Simulation summary

Formula, Symmetry, System, Theory, Result, measured
NaNbSe2, "P6_3/mmc, No. 194", -, HSEsol, formation enthalpy -1.21 eV atom⁻¹, -
BeCN2, P42/mmc, -, r2SCAN, formation enthalpy -0.53 eV atom⁻¹, -
BaCuSi2P3, P21/m, -, r2SCAN, total magnetic moment per atom 0.00 μ_B/atom, -
Sr2FeSnO6, R-3, -, r2SCAN+U, formation enthalpy -2.35 eV atom⁻¹, -
caesium permanganate, "Pnma, No. 62", -, r2SCAN+U, volumetric mass density 3.64 g/cm3; formation energy ΔEcp relative to the most competing phases 61 meV per atom, density = 3.6 g/cm³
Ba3HgCd5P6, P31m, -, r2SCAN+rVV10, atomic volume 25.4 Å³/atom, -
MgAl3SiN5, P1, -, r2SCAN, atomic volume 10.5 Å³/atom, -
potassium monoferrite, "Pna2_1, No. 33", transition: Néel, "r2SCAN+U fit to orders, mean field", MFA antiferromagnetic transition temperature T_N by energy-mapping analysis 1267 K, -
K2Ac3Te4, "P-3m1, No. 164", -, r2SCAN, atomic volume 44.4 Å³/atom, -
Bi3InO5Te, "Pc, No. 7", -, r2SCAN+rVV10, atomic volume 18.0 Å³/atom, -
CsMgScF6, "F-43m, No. 216", -, r2SCAN, atomic volume 15.5 Å³/atom, -
KFe3SiO7, P3, -, r2SCAN+U, volumetric mass density 3.81 g/cm3; formation energy ΔEcp relative to the most competing phases 13 meV per atom, -
Ra2GaSbO6, "Fm-3m, No. 225", -, r2SCAN, formation enthalpy -2.29 eV atom⁻¹, -
K2PdH4, P4/mmm, -, r2SCANh, atomic volume 18.2 Å³/atom, -
Bi2OS2, "P4/nmm, No. 129", -, rev-vdW-DF2, total magnetic moment per atom 0.00 μ_B/atom, -
Na2Sr2MnTe4, P42/mmc, -, r2SCAN, volumetric mass density 4.39 g/cm3; formation energy ΔEcp relative to the most competing phases 38 meV per atom; cohesive energy of the solid 3.41 eV atom⁻¹, -
ZrV4N5, "R-3m, No. 166", no spin, PBE, bulk elastic modulus 290 GPa, -
Ca7Fe2O10, "R-3m, No. 166", -, r2SCAN+U, calculated band-gap energy 1.68 eV, -
K2NiFeO4, "I-4, No. 82", -, r2SCAN, volumetric mass density 3.51 g/cm3; cohesive energy of the solid 4.34 eV atom⁻¹, -
Tl2ThF6, "P-62m, No. 189", -, HSE06, total magnetic moment per atom 0.00 μ_B/atom, -
PbCl2-type barium diiodide, -, -, PBEsol's harmonic phonons, fixed-lattice zero-point renormalisation (ZPR) of the bandgap -159 meV; phonon-induced band gap shift at room temperature excluding thermal expansion -506 meV, -
K2C2O4, Pbam, -, r2SCAN, volumetric mass density 2.43 g/cm3; cohesive energy of the solid 5.22 eV atom⁻¹, -
Na3Au2O4F, C2/m, -, r2SCAN, volumetric mass density 6.85 g/cm3; formation energy ΔEcp relative to the most competing phases 24 meV per atom; cohesive energy of the solid 3.52 eV atom⁻¹, -
Cs5(O2)F5, "Cmmm, No. 65", -, HSE06+D3, calculated minimum direct energy gap 3.79 eV; volumetric mass density 4.22 g/cm3; formation energy ΔEcp relative to the most competing phases 68 meV per atom, -